bare Rh(111), ordered monolayer of the carboxylic acid C12H24O3 (R-COOH → RCOO* + ½ H2, R = 11-hydroxyundecyl), 5.36 molecules per nm², 1 per cell by r2SCAN+rVV10 on rev-vdW-DF2 geometries (remark: this kind of calculation missed its lab check; such changes were mostly too negative) → change in work function on coating -2.05 eV
bare tetragonal SrTiO3(001), SrO-ended, ordered monolayer of the alcohol C10H5F17O (R-OH → RO* + H*, R = 1H,1H,2H,2H-perfluorodecyl, H* on a surface anion), 1.65 molecules per nm², 1 per cell by r2SCAN+rVV10 on rev-vdW-DF2 geometries (remark: this kind of calculation missed its lab check; such changes were mostly too negative) → change in work function on coating (the step in the vacuum level, with no band bending) 0.49 eV
bare Au(111), ordered monolayer of the alcohol C12H26O (R-OH → RO* + ½ H2, R = dodecyl), 3.92 molecules per nm², 2 per cell by rev-vdW-DF2 (remark: this kind of calculation missed its lab check; such changes were mostly too negative; without the herringbone reconstruction) → change in work function on coating -0.76 eV
bare Ag(111) surface, ordered monolayer of the carboxylic acid C11H5F17O2 (R-COOH → RCOO* + ½ H2, R = 1H,1H,2H,2H-perfluorodecyl), 3.47 molecules per nm², 1 per cell by BEEF-vdW on rev-vdW-DF2 geometries (remark: this kind of calculation missed its lab check; such changes were mostly too negative) → change in work function on coating 1.72 eV
clean rutile GeO2 (110) surface, ordered monolayer of the thiol C10H5F17S (R-SH → RS* + H*, R = 1H,1H,2H,2H-perfluorodecyl, H* on a surface anion), 2.24 molecules per nm², 2 per cell by r2SCAN+rVV10 on rev-vdW-DF2 geometries (remark: this kind of calculation missed its lab check; sensitive to the slab's thickness; such changes were mostly too negative) → change in work function on coating (the step in the vacuum level, with no band bending) -0.80 eV
unmodified NiAl (110) surface, ordered monolayer of the phosphonic acid C18H39O3P (R-PO(OH)2 → RPO3* + H2, R = octadecyl), 4.33 molecules per nm², 1 per cell by optB88-vdW on rev-vdW-DF2 geometries (remark: this kind of calculation missed its lab check; such changes were mostly too negative; noisy by about 0.05 eV) → change in work function on coating -1.98 eV
bare Ni(111) surface, ordered monolayer of the carboxylic acid C12H24O2 (R-COOH → RCOO* + ½ H2, R = undecyl), 5.5 molecules per nm², 2 per cell by r2SCAN+rVV10 on rev-vdW-DF2 geometries (remark: this kind of calculation missed its lab check; such changes were mostly too negative) → change in work function on coating -1.34 eV
bare ZnO(10-10) in the wurtzite structure, ordered monolayer of the alcohol C18H38O (R-OH → RO* + H*, R = octadecyl, H* on a surface anion), 3.98 molecules per nm², 2 per cell by BEEF-vdW on rev-vdW-DF2 geometries (remark: this kind of calculation missed its lab check; such changes were mostly too negative; protons moved, so the layer isn't quite the equation's product) → change in work function on coating (the step in the vacuum level, with no band bending) -0.84 eV
OH-terminated α-Al2O3(0001) with a bridging OH density of 15.3 nm⁻², ordered monolayer of the aminosilane C15H35NOSi (O-H* + R-SiMe2(NMe2) → O-SiMe2R* + HNMe2, R = 11-hydroxyundecyl), 2.04 molecules per nm², 2 per cell by BEEF-vdW on rev-vdW-DF2 geometries (remark: this kind of calculation missed its lab check; such changes were mostly too negative) → change in work function on coating (the step in the vacuum level, with no band bending) 0.19 eV
unmodified TiN (100) surface, ordered monolayer of the phosphonic acid C11H26NO3P (R-PO(OH)2 → RPO3H* + ½ H2, R = 11-aminoundecyl), 4.48 molecules per nm², 2 per cell by optB88-vdW on rev-vdW-DF2 geometries (remark: this kind of calculation missed its lab check; such changes were mostly too negative; noisy by about 0.05 eV) → change in work function on coating 0.32 eV
clean anatase TiO2(101) surface, ordered monolayer of the carboxylic acid C12H24O3 (R-COOH → RCOO* + H*, R = 11-hydroxyundecyl, H* on a surface anion), 3.45 molecules per nm², 2 per cell by optB88-vdW on rev-vdW-DF2 geometries (remark: this kind of calculation missed its lab check; such changes were mostly too negative) → change in work function on coating (the step in the vacuum level, with no band bending) -2.16 eV
clean rutile SnO2 (110) surface, ordered monolayer of the phosphonic acid C6H2F5O3P (R-PO(OH)2 → RPO3H* + H*, R = pentafluorophenyl, H* on a surface anion), 3.11 molecules per nm², 2 per cell by rev-vdW-DF2 (remark: this kind of calculation missed its lab check; sensitive to the slab's thickness; such changes were mostly too negative; protons moved, so the layer isn't quite the equation's product) → change in work function on coating (the step in the vacuum level, with no band bending) -0.09 eV
unmodified GaN (10-10) surface, ordered monolayer of the carboxylic acid C7HF5O2 (R-COOH → RCOO* + H*, R = pentafluorophenyl, H* on a surface anion), 4.06 molecules per nm², 2 per cell by r2SCAN+rVV10 on rev-vdW-DF2 geometries (remark: this kind of calculation missed its lab check; such changes were mostly too negative) → change in work function on coating (the step in the vacuum level, with no band bending) 0.44 eV
bare (001)-oriented monoclinic ZrO2 surface, ordered monolayer of the sulfonic acid C4H10O3S (R-SO3H → RSO3* + H*, R = butyl, H* on a surface anion), 2.48 molecules per nm², 2 per cell by optB88-vdW on rev-vdW-DF2 geometries (remark: this kind of calculation missed its lab check; such changes were mostly too negative; the surface may rebuild to a lower form; includes a rearrangement of the surface) → change in work function on coating (the step in the vacuum level, with no band bending) -1.01 eV
bare Al(111) surface, ordered monolayer of the thiol C11H24OS (R-SH → RS* + ½ H2, R = 11-hydroxyundecyl), 4.15 molecules per nm², 2 per cell by r2SCAN+rVV10 on rev-vdW-DF2 geometries (remark: this kind of calculation missed its lab check; such changes were mostly too negative; a thicker slab binds a little more weakly) → change in work function on coating -1.08 eV
bare Ru(10-10) surface, ordered monolayer of the thiol C8H18S (R-SH → RS* + ½ H2, R = octyl), 4.36 molecules per nm², 1 per cell by rev-vdW-DF2 (remark: this kind of calculation missed its lab check; such changes were mostly too negative) → change in work function on coating -1.10 eV
unmodified RuAl (110) surface, ordered monolayer of the alkyne C20H38 (R-C≡CH → RCC* + ½ H2, R = octadecyl), 3.19 molecules per nm², 2 per cell by rev-vdW-DF2 (remark: this kind of calculation missed its lab check; r2SCAN+rVV10's magnetism here may be an artefact; such changes were mostly too negative) → change in work function on coating -1.12 eV
unmodified RuO2 (110) surface, ordered monolayer of the carboxylic acid C19H38O2 (R-COOH → RCOO* + H*, R = octadecyl, H* on a surface anion), 2.55 molecules per nm², 1 per cell by r2SCAN+rVV10 on rev-vdW-DF2 geometries (remark: this kind of calculation missed its lab check; r2SCAN+rVV10's magnetism here may be an artefact; such changes were mostly too negative; without spin, though the layer may be magnetic) → change in work function on coating -0.92 eV
bare Ta(110), ordered monolayer of the thiol C18H38S (R-SH → RS* + ½ H2, R = octadecyl), 3.72 molecules per nm², 2 per cell by r2SCAN+rVV10 on rev-vdW-DF2 geometries (remark: this kind of calculation missed its lab check; such changes were mostly too negative) → change in work function on coating -2.30 eV
bare Pt(111), ordered monolayer of the alkyne C6H10 (R-C≡CH → RCC* + ½ H2, R = butyl), 5 molecules per nm², 1 per cell by rev-vdW-DF2 (remark: this kind of calculation missed its lab check; such changes were mostly too negative) → change in work function on coating -2.30 eV
bare Cu(110) surface, ordered monolayer of the thiol C10H5F17S (R-SH → RS* + ½ H2, R = 1H,1H,2H,2H-perfluorodecyl), 2.79 molecules per nm², 1 per cell by optB88-vdW on rev-vdW-DF2 geometries (remark: this kind of calculation missed its lab check; without the metal adatoms that real thiolates bind; such changes were mostly too negative; noisy by about 0.05 eV; a thicker slab binds a little more weakly) → change in work function on coating 0.28 eV